Q: What does EAM (force field) give for PtAg2Cu4 (R3m)?
A: The elastic constant C44 is 33.17 GPa, the VRH Poisson's ratio is 0.363, the longitudinal sound velocity v_l (polycrystalline) is 3.885 km/s, the speed of sound (shear waves, polycrystal) is 1.799 km/s and the Debye temperature derived from elastic moduli is 251.2 K.

Q: What does r2SCAN give for the Sn_Ge defect in InGeO3 (P-31m) (1 out of 6)?
A: The ΔE_sub is 0.60 eV.

Task: estimate the PBEsol result for the (0001) face of ScFe6Ge4 (R-3m) (13.1 Å thick film) (remark: not the ground state).
Answer: surface energy per unit area 1.77 J m-2

Q: What does PBEsol give for the Lu_Sr defect in SrCuAs (I4_1md) (1 out of 10)?
A: The mean density of states in a window of roughly ±0.4 eV centred on E_F is 0.297 states/eV per atom.